Simulation summary

formula  case  theory  remark  result
As on Ga's site near the interface of HfO2 on GaAs(110)  7.1 Å into the GaAs from interface 2, the lower (110) face of GaAs against HfO2, at a site bonded to 4 As  HISS  one site in one model; one charge is only metastable; the same calculation in HSE06 missed its lab check  Et − Ev (0/-1), GaAs 1.79 eV; Et − Ev (0/-2), GaAs 1.69 eV
arsenic vacancy with 2 added fluorine atoms near the interface of Al₂O₃ on Ga-terminated GaAs(001)  1.7 Å into the GaAs from interface 1, the upper cation-terminated (001) face of GaAs against Al2O3  r²SCAN  one site in one model; a metastable level in HSE06; the same calculation in HSE06 missed its lab check  Et − Ev (+1/0), GaAs 0.64 eV; Et − Ev (0/-1), GaAs 0.48 eV